## β-Si3N4 (P63/m), interstitial H next to interstitial H, net spin 0 μB at charge +2 and 1 μB at charge +1
DD-r²SCAN results
remark: one charge is never the lowest (negative U); the pair isn't bound at some charges
configuration coordinate displacement ΔQ for the +2/+1 transition: 1.95 amu^½ Å
largest shift in atomic position between the relaxed +2 and +1 charge states: 1.42 angstrom

## HfZrO4 (Pc), Al on Hf's site, net spin 2 μB at charge +1 and 1 μB at charge 0
HSE06 results
remark: the same atoms are lower as another defect
configuration coordinate displacement ΔQ for the +1/0 transition: 3.95 amu^½ Å
largest shift in atomic position between the relaxed +1 and 0 charge states: 0.47 angstrom

## corundum (Al2O3), Si incorporated on the Al sublattice adjacent to an interstitial H atom, total spin moment of 0 μB in the 0 charge state and 1 μB in the -1 charge state
HISS results
configuration coordinate displacement ΔQ for the 0/-1 transition: 1.58 amu^½ Å
largest shift in atomic position between the relaxed 0 and -1 charge states: 0.16 angstrom

## diamond cubic Si (Fd-3m), Al on Si's site next to interstitial C, net spin 1 μB at charge 0 and 0 μB at charge -1, in a metastable form at charge 0
r2SCAN results
configuration coordinate displacement ΔQ for the 0/-1 transition: 0.86 amu^½ Å
largest shift in atomic position between the relaxed 0 and -1 charge states: 0.09 angstrom

## monoclinic HfO2, Mg incorporated on the Hf sublattice adjacent to an O vacancy, on O bonded to 3 Hf at 2.08 Å on average, magnetization 0 μB per cell at charge +2 and 1 μB per cell at charge +1
DD-r²SCAN results
remark: one charge is never the lowest (negative U)
configuration coordinate displacement ΔQ for the +2/+1 transition: 5.13 amu^½ Å
largest shift in atomic position between the relaxed +2 and +1 charge states: 0.75 angstrom